Calculations on Zr$_{4}$Cu (I4/m) with DFT (r2SCAN) yield an interband ε2 (3 eV) of 16 and an interband ε2 (5 eV) of 8.5.

Calculations on Nd$_{3}$Ni$_{2}$Sn$_{7}$ (Cmmm) with DFT (r2SCAN) yield an interband ε2 (0.5 eV) of 72, an interband ε2 (0.75 eV) of 54, an interband ε2 (1 eV) of 44, an interband ε2 (1.25 eV) of 37, an interband ε2 (1.5 eV) of 31 and an interband ε2 (2 eV) of 21.

With DFT (r2SCAN), we obtain for ordered Cu$_{2}$In$_{0.5}$Ga$_{0.5}$ (C2/m) an interband ε2 (0.5 eV) of 62, an interband ε2 (0.75 eV) of 46, an interband ε2 (1 eV) of 26, an interband ε2 (1.25 eV) of 13, an interband ε2 (1.5 eV) of 10 and an interband ε2 (2 eV) of 18.

With DFT (r2SCAN), we obtain for Zr$_{3}$RuZn$_{2}$ (P$\bar{3}$m1) an interband ε2 (0.5 eV) of 59, an interband ε2 (0.75 eV) of 48, an interband ε2 (1 eV) of 43, an interband ε2 (1.25 eV) of 36, an interband ε2 (1.5 eV) of 34 and an interband ε2 (2 eV) of 23.

With DFT (r2SCAN), we obtain for Hf$_{4}$NbAl$_{3}$ (P4/mmm) an interband ε2 (3 eV) of 20 and an interband ε2 (5 eV) of 7.3.

Calculations on CaGa$_{3}$ (P6$_{3}$/mmc) with DFT (r2SCAN) yield an interband ε2 (3 eV) of 12 and an interband ε2 (5 eV) of 6.1.

With DFT (r2SCAN), we obtain for Ag$_{4}$Au$_{8}$Ga (Pmm2) an interband ε2 (0.5 eV) of 184, an interband ε2 (0.75 eV) of 73, an interband ε2 (1 eV) of 39, an interband ε2 (1.25 eV) of 25, an interband ε2 (1.5 eV) of 14 and an interband ε2 (2 eV) of 4.9.

With DFT (r2SCAN), we obtain for TiRh$_{3}$ (P6$_{3}$/mmc) an interband ε2 (3 eV) of 34 and an interband ε2 (5 eV) of 7.5.

Calculations on half-Heusler MgNiBi with DFT (r2SCAN) yield an interband ε2 (0.5 eV) of 15, an interband ε2 (0.75 eV) of 20, an interband ε2 (1 eV) of 9.4, an interband ε2 (1.25 eV) of 5.0, an interband ε2 (1.5 eV) of 7.5 and an interband ε2 (2 eV) of 3.1.

Calculations on HfPdAuIn (F$\bar{4}$3m) with DFT (r2SCAN) yield an interband ε2 (0.5 eV) of 16, an interband ε2 (0.75 eV) of 20, an interband ε2 (1 eV) of 29, an interband ε2 (1.25 eV) of 27, an interband ε2 (1.5 eV) of 23 and an interband ε2 (2 eV) of 12.

With DFT (r2SCAN), we obtain for YPd$_{3}$Zn$_{9}$ (C2/m) an interband ε2 (3 eV) of 8.5 and an interband ε2 (5 eV) of 6.3.

Calculations on Sr$_{6}$Pd$_{2}$Au (P$\bar{3}$1m) with DFT (r2SCAN) yield an interband ε2 (3 eV) of 3.2 and an interband ε2 (5 eV) of 2.0.

Calculations on Ho$_{3}$Cu$_{4}$Sn$_{4}$ (C2/m) with DFT (r2SCAN) yield an interband ε2 (3 eV) of 18 and an interband ε2 (5 eV) of 8.5.

With DFT (r2SCAN), we obtain for Fe3GaGe2 (P6/mmm) an interband ε2 (0.5 eV) of 46, an interband ε2 (0.75 eV) of 31, an interband ε2 (1 eV) of 25, an interband ε2 (1.25 eV) of 28, an interband ε2 (1.5 eV) of 28 and an interband ε2 (2 eV) of 25.

With DFT (r2SCAN), we obtain for CuAg$_{5}$Zn$_{2}$ (Amm2) an interband ε2 (0.5 eV) of 32, an interband ε2 (0.75 eV) of 21, an interband ε2 (1 eV) of 36, an interband ε2 (1.25 eV) of 19, an interband ε2 (1.5 eV) of 8.8 and an interband ε2 (2 eV) of 3.8.

With r2SCAN+rVV10, we obtain for Na3Tl2TaSe6 (C2/m) an interband ε2 (0.5 eV) of 66, an interband ε2 (0.75 eV) of 14, an interband ε2 (1 eV) of 4.9, an interband ε2 (1.25 eV) of 4.6, an interband ε2 (1.5 eV) of 5.8 and an interband ε2 (2 eV) of 4.0.